Relaxed structures from a DFT study of SiH3Cl adsorbed on Ni-terminated δ-Ni2Si(100) (axes b < a < c) precovered with 13.4 Si per nm²

They can include metastable forms and reference structures, such as a clean host or a free molecule. Learned potentials proposed many of the starting structures, and made any amorphous part.

A slab (ClH3Ni48Si39), relaxed in rev-vdW-DF2 with the first 32 atoms held:
91
Lattice="10.2355 0 0 -0.551 10.2207 0 0 0 27.5" pbc="T T F"
Ni 0.311 1.679 6
Ni 7.85 4.234 6
Ni 5.154 6.789 6
Ni 2.457 9.344 6
Ni 4.737 0.949 6.646
Ni 2.041 3.504 6.646
Ni 9.58 6.059 6.646
Ni 6.883 8.614 6.646
Si 9.008 0.055 6.872
Si 6.311 2.61 6.872
Si 3.615 5.165 6.872
Si 0.918 7.72 6.872
Si 2.542 1.332 7.232
Si -0.155 3.887 7.232
Si 7.384 6.443 7.232
Si 4.687 8.998 7.232
Ni 8.507 2.226 7.459
Ni 5.81 4.782 7.459
Ni 3.114 7.337 7.459
Ni 0.417 9.892 7.459
Ni 6.777 0.401 8.104
Ni 4.081 2.956 8.104
Ni 1.384 5.511 8.104
Ni 8.923 8.067 8.104
Ni 0.762 2.154 8.508
Ni 8.3 4.709 8.508
Ni 5.604 7.264 8.508
Ni 2.907 9.819 8.508
Ni 9.268 0.329 9.154
Ni 6.571 2.884 9.154
Ni 3.874 5.439 9.154
Ni 1.178 7.994 9.154
Si 5 1.224 9.299
Si 2.301 3.781 9.299
Si 9.842 6.334 9.299
Si 7.143 8.891 9.297
Si 8.764 2.5 9.737
Si 6.078 5.064 9.685
Si 3.372 7.608 9.736
Si 0.684 10.174 9.686
Ni 2.81 1.615 9.906
Ni 0.101 4.157 9.921
Ni 7.652 6.725 9.908
Ni 4.943 9.267 9.921
Ni 7.233 0.885 10.602
Ni 1.843 5.994 10.604
Ni 4.578 3.482 10.659
Ni 9.419 8.59 10.658
Ni 0.279 1.579 11.088
Ni 7.748 4.197 11.095
Ni 5.121 6.685 11.094
Ni 2.359 9.304 11.088
Ni 4.694 0.935 11.566
Ni 2.031 3.46 11.566
Ni 9.539 6.046 11.566
Ni 6.872 8.573 11.565
Si 6.24 2.553 12.009
Si 3.562 5.093 12.009
Si 0.85 7.662 12.006
Si 8.404 10.204 12.003
Si 2.473 1.259 12.127
Si 7.319 6.375 12.133
Si -0.181 3.858 12.173
Si 4.658 8.966 12.172
Ni 8.507 2.224 12.456
Ni 3.111 7.335 12.462
Ni 5.784 4.757 12.749
Ni 0.391 9.864 12.734
Ni 6.725 0.352 13.047
Ni 1.339 5.458 13.049
Ni 3.931 2.798 13.227
Ni 8.779 7.915 13.227
Si 0.092 1.51 13.93
Si 7.705 4.012 13.913
Si 4.94 6.63 13.929
Si 2.301 9.117 13.931
Si 4.569 0.712 14.062
Si 1.812 3.323 14.062
Si 9.416 5.83 14.064
Si 6.659 8.44 14.058
Si 8.011 1.712 14.689
Si 2.63 6.82 14.702
Si 5.127 4.046 14.85
Si -0.263 9.177 14.851
Si 6.463 0.07 15.471
Si 1.072 5.183 15.469
Cl 7.323 6.415 17.018
H 8.623 3.818 17.132
Si 7.723 4.625 18
H 6.435 3.922 18.233
H 8.393 4.965 19.282

A slab (ClH3Ni48Si39), relaxed in rev-vdW-DF2 with the first 32 atoms held:
91
Lattice="10.2355 0 0 -0.551 10.2207 0 0 0 27.5" pbc="T T F"
Ni 0.311 1.679 6
Ni 7.85 4.234 6
Ni 5.154 6.789 6
Ni 2.457 9.344 6
Ni 4.737 0.949 6.646
Ni 2.041 3.504 6.646
Ni 9.58 6.059 6.646
Ni 6.883 8.614 6.646
Si 9.008 0.055 6.872
Si 6.311 2.61 6.872
Si 3.615 5.165 6.872
Si 0.918 7.72 6.872
Si 2.542 1.332 7.232
Si -0.155 3.887 7.232
Si 7.384 6.443 7.232
Si 4.687 8.998 7.232
Ni 8.507 2.226 7.459
Ni 5.81 4.782 7.459
Ni 3.114 7.337 7.459
Ni 0.417 9.892 7.459
Ni 6.777 0.401 8.104
Ni 4.081 2.956 8.104
Ni 1.384 5.511 8.104
Ni 8.923 8.067 8.104
Ni 0.762 2.154 8.508
Ni 8.3 4.709 8.508
Ni 5.604 7.264 8.508
Ni 2.907 9.819 8.508
Ni 9.268 0.329 9.154
Ni 6.571 2.884 9.154
Ni 3.874 5.439 9.154
Ni 1.178 7.994 9.154
Si 5.001 1.223 9.299
Si 2.301 3.782 9.299
Si 9.842 6.334 9.3
Si 7.143 8.891 9.3
Si 8.762 2.501 9.736
Si 6.077 5.064 9.686
Si 3.374 7.607 9.736
Si 0.683 10.173 9.689
Ni 2.811 1.616 9.902
Ni 0.1 4.158 9.921
Ni 7.65 6.724 9.911
Ni 4.944 9.267 9.921
Ni 7.233 0.887 10.604
Ni 1.845 5.993 10.604
Ni 4.579 3.482 10.662
Ni 9.416 8.587 10.655
Ni 0.277 1.586 11.08
Ni 7.747 4.195 11.099
Ni 5.12 6.684 11.099
Ni 2.367 9.305 11.08
Ni 4.694 0.936 11.565
Ni 2.03 3.46 11.565
Ni 9.539 6.048 11.569
Ni 6.874 8.573 11.569
Si 6.241 2.552 12.015
Si 3.561 5.092 12.015
Si 0.852 7.663 11.999
Si 8.403 10.206 11.999
Si 2.473 1.26 12.121
Si 7.32 6.375 12.138
Si -0.185 3.857 12.172
Si 4.659 8.966 12.172
Ni 8.51 2.22 12.464
Ni 3.107 7.339 12.464
Ni 0.391 9.865 12.704
Ni 5.786 4.756 12.756
Ni 6.724 0.352 13.049
Ni 1.338 5.455 13.049
Ni 3.929 2.796 13.224
Ni 8.78 7.915 13.239
Si 0.089 1.498 13.943
Si 7.707 4.012 13.921
Si 4.94 6.634 13.921
Si 2.289 9.113 13.943
Si 4.56 0.707 14.059
Si 1.809 3.314 14.059
Si 9.416 5.826 14.067
Si 6.659 8.438 14.067
Si 8.006 1.719 14.703
Si 2.634 6.809 14.702
Si -0.229 9.211 14.833
Si 5.108 4.041 14.852
Si 6.454 0.072 15.468
Si 1.073 5.171 15.468
Cl 7.159 6.199 17.029
H 9.809 7.219 17.651
H 8.019 8.903 17.661
Si 8.407 7.52 18.046
H 8.201 7.292 19.5

A slab (ClH3Ni48Si39), relaxed in rev-vdW-DF2 with the first 32 atoms held:
91
Lattice="10.2355 0 0 -0.551 10.2207 0 0 0 27.5" pbc="T T F"
Ni 0.311 1.679 6
Ni 7.85 4.234 6
Ni 5.154 6.789 6
Ni 2.457 9.344 6
Ni 4.737 0.949 6.646
Ni 2.041 3.504 6.646
Ni 9.58 6.059 6.646
Ni 6.883 8.614 6.646
Si 9.008 0.055 6.872
Si 6.311 2.61 6.872
Si 3.615 5.165 6.872
Si 0.918 7.72 6.872
Si 2.542 1.332 7.232
Si -0.155 3.887 7.232
Si 7.384 6.443 7.232
Si 4.687 8.998 7.232
Ni 8.507 2.226 7.459
Ni 5.81 4.782 7.459
Ni 3.114 7.337 7.459
Ni 0.417 9.892 7.459
Ni 6.777 0.401 8.104
Ni 4.081 2.956 8.104
Ni 1.384 5.511 8.104
Ni 8.923 8.067 8.104
Ni 0.762 2.154 8.508
Ni 8.3 4.709 8.508
Ni 5.604 7.264 8.508
Ni 2.907 9.819 8.508
Ni 9.268 0.329 9.154
Ni 6.571 2.884 9.154
Ni 3.874 5.439 9.154
Ni 1.178 7.994 9.154
Si 5 1.223 9.299
Si 2.301 3.781 9.297
Si 9.842 6.334 9.299
Si 7.143 8.892 9.299
Si 8.766 2.498 9.736
Si 6.077 5.063 9.686
Si 3.371 7.61 9.737
Si 0.684 10.174 9.685
Ni 2.809 1.614 9.908
Ni 0.101 4.157 9.921
Ni 7.652 6.725 9.906
Ni 4.943 9.268 9.921
Ni 7.236 0.884 10.604
Ni 1.84 5.996 10.602
Ni 4.577 3.479 10.658
Ni 9.42 8.592 10.659
Ni 0.279 1.575 11.094
Ni 7.752 4.194 11.088
Ni 5.121 6.689 11.088
Ni 2.354 9.308 11.095
Ni 4.697 0.936 11.567
Ni 2.03 3.463 11.565
Ni 9.536 6.045 11.566
Ni 6.873 8.57 11.566
Si 6.243 2.552 12.006
Si 3.561 5.094 12.003
Si 0.846 7.663 12.008
Si 8.403 10.203 12.01
Si 2.476 1.264 12.133
Si 7.315 6.37 12.127
Si -0.185 3.856 12.172
Si 4.661 8.968 12.172
Ni 8.504 2.225 12.462
Ni 3.113 7.334 12.456
Ni 5.784 4.753 12.734
Ni 0.391 9.868 12.749
Ni 6.732 0.348 13.049
Ni 1.332 5.462 13.046
Ni 3.936 2.805 13.227
Ni 8.773 7.909 13.227
Si 0.097 1.52 13.929
Si 7.693 4.006 13.932
Si 4.934 6.621 13.93
Si 2.311 9.123 13.912
Si 4.573 0.72 14.065
Si 1.816 3.33 14.058
Si 9.41 5.822 14.062
Si 6.654 8.434 14.063
Si 8.024 1.71 14.702
Si 2.617 6.822 14.69
Si 5.129 4.068 14.851
Si -0.267 9.156 14.85
Si 6.465 0.073 15.469
Si 1.069 5.181 15.47
Cl 2.478 1.308 17.015
H 3.223 8.928 17.13
Si 2.332 9.741 18.002
H 1.044 9.043 18.247
H 3.013 10.085 19.277

A slab (ClH3Ni48Si39), relaxed in rev-vdW-DF2 with the first 32 atoms held:
91
Lattice="10.2355 0 0 -0.551 10.2207 0 0 0 27.5" pbc="T T F"
Ni 0.311 1.679 6
Ni 7.85 4.234 6
Ni 5.154 6.789 6
Ni 2.457 9.344 6
Ni 4.737 0.949 6.646
Ni 2.041 3.504 6.646
Ni 9.58 6.059 6.646
Ni 6.883 8.614 6.646
Si 9.008 0.055 6.872
Si 6.311 2.61 6.872
Si 3.615 5.165 6.872
Si 0.918 7.72 6.872
Si 2.542 1.332 7.232
Si -0.155 3.887 7.232
Si 7.384 6.443 7.232
Si 4.687 8.998 7.232
Ni 8.507 2.226 7.459
Ni 5.81 4.782 7.459
Ni 3.114 7.337 7.459
Ni 0.417 9.892 7.459
Ni 6.777 0.401 8.104
Ni 4.081 2.956 8.104
Ni 1.384 5.511 8.104
Ni 8.923 8.067 8.104
Ni 0.762 2.154 8.508
Ni 8.3 4.709 8.508
Ni 5.604 7.264 8.508
Ni 2.907 9.819 8.508
Ni 9.268 0.329 9.154
Ni 6.571 2.884 9.154
Ni 3.874 5.439 9.154
Ni 1.178 7.994 9.154
Si 5 1.223 9.297
Si 2.301 3.781 9.299
Si 9.842 6.334 9.299
Si 7.143 8.891 9.299
Si 8.766 2.498 9.737
Si 6.077 5.063 9.686
Si 3.37 7.61 9.736
Si 0.684 10.174 9.685
Ni 2.809 1.615 9.908
Ni 0.101 4.157 9.922
Ni 7.652 6.725 9.906
Ni 4.943 9.268 9.921
Ni 7.236 0.883 10.602
Ni 1.841 5.996 10.604
Ni 4.576 3.48 10.658
Ni 9.421 8.592 10.659
Ni 0.28 1.575 11.095
Ni 7.753 4.196 11.088
Ni 5.119 6.689 11.088
Ni 2.355 9.306 11.094
Ni 4.697 0.936 11.565
Ni 2.031 3.463 11.567
Ni 9.537 6.047 11.566
Ni 6.872 8.57 11.566
Si 6.243 2.553 12.003
Si 3.561 5.094 12.006
Si 0.849 7.663 12.009
Si 8.404 10.201 12.008
Si 2.478 1.263 12.133
Si 7.315 6.37 12.127
Si -0.183 3.859 12.173
Si 4.658 8.966 12.172
Ni 8.505 2.226 12.456
Ni 3.112 7.335 12.462
Ni 5.784 4.754 12.734
Ni 0.395 9.864 12.749
Ni 6.731 0.347 13.047
Ni 1.334 5.464 13.049
Ni 3.937 2.804 13.227
Ni 8.774 7.909 13.227
Si 0.098 1.522 13.913
Si 7.694 4.006 13.93
Si 4.935 6.62 13.932
Si 2.31 9.122 13.929
Si 4.576 0.716 14.058
Si 1.821 3.328 14.064
Si 9.412 5.821 14.063
Si 6.655 8.433 14.062
Si 8.02 1.703 14.69
Si 2.624 6.827 14.702
Si 5.134 4.064 14.851
Si -0.281 9.17 14.85
Si 6.464 0.069 15.471
Si 1.073 5.183 15.469
Cl 2.521 1.276 17.017
H 10.091 2.43 17.137
Si 0.713 1.576 18.003
H 0.084 0.251 18.236
H 1.018 2.263 19.286

A slab (ClH3Ni48Si39), relaxed in rev-vdW-DF2 with the first 32 atoms held:
91
Lattice="10.2355 0 0 -0.551 10.2207 0 0 0 27.5" pbc="T T F"
Ni 0.311 1.679 6
Ni 7.85 4.234 6
Ni 5.154 6.789 6
Ni 2.457 9.344 6
Ni 4.737 0.949 6.646
Ni 2.041 3.504 6.646
Ni 9.58 6.059 6.646
Ni 6.883 8.614 6.646
Si 9.008 0.055 6.872
Si 6.311 2.61 6.872
Si 3.615 5.165 6.872
Si 0.918 7.72 6.872
Si 2.542 1.332 7.232
Si -0.155 3.887 7.232
Si 7.384 6.443 7.232
Si 4.687 8.998 7.232
Ni 8.507 2.226 7.459
Ni 5.81 4.782 7.459
Ni 3.114 7.337 7.459
Ni 0.417 9.892 7.459
Ni 6.777 0.401 8.104
Ni 4.081 2.956 8.104
Ni 1.384 5.511 8.104
Ni 8.923 8.067 8.104
Ni 0.762 2.154 8.508
Ni 8.3 4.709 8.508
Ni 5.604 7.264 8.508
Ni 2.907 9.819 8.508
Ni 9.268 0.329 9.154
Ni 6.571 2.884 9.154
Ni 3.874 5.439 9.154
Ni 1.178 7.994 9.154
Si 5 1.223 9.299
Si 2.301 3.781 9.299
Si 9.842 6.334 9.297
Si 7.143 8.892 9.299
Si 8.764 2.499 9.736
Si 6.078 5.064 9.685
Si 3.373 7.608 9.737
Si 0.684 10.174 9.686
Ni 2.809 1.615 9.906
Ni 0.1 4.157 9.921
Ni 7.651 6.725 9.908
Ni 4.943 9.268 9.922
Ni 7.235 0.885 10.604
Ni 1.843 5.993 10.602
Ni 4.578 3.481 10.659
Ni 9.419 8.591 10.658
Ni 0.276 1.578 11.088
Ni 7.749 4.196 11.094
Ni 5.122 6.685 11.096
Ni 2.359 9.306 11.088
Ni 4.694 0.937 11.566
Ni 2.029 3.459 11.566
Ni 9.539 6.046 11.565
Ni 6.873 8.573 11.567
Si 6.242 2.553 12.009
Si 3.562 5.09 12.009
Si 0.85 7.663 12.003
Si 8.403 10.204 12.006
Si 2.473 1.259 12.127
Si 7.32 6.373 12.133
Si -0.185 3.856 12.172
Si 4.659 8.969 12.173
Ni 8.505 2.224 12.462
Ni 3.111 7.336 12.456
Ni 5.788 4.754 12.749
Ni 0.39 9.864 12.734
Ni 6.727 0.353 13.049
Ni 1.337 5.457 13.047
Ni 3.931 2.798 13.227
Ni 8.779 7.914 13.227
Si 0.092 1.51 13.932
Si 7.703 4.011 13.928
Si 4.941 6.632 13.912
Si 2.3 9.116 13.93
Si 4.569 0.71 14.062
Si 1.813 3.322 14.062
Si 9.418 5.826 14.058
Si 6.663 8.438 14.065
Si 8.017 1.716 14.702
Si 2.627 6.813 14.69
Si 5.112 4.058 14.85
Si -0.259 9.174 14.851
Si 6.466 0.072 15.47
Si 1.071 5.179 15.471
Cl 7.353 6.38 17.02
H 4.687 7.534 17.134
Si 5.538 6.671 17.996
H 4.907 5.343 18.211
H 5.835 7.344 19.288
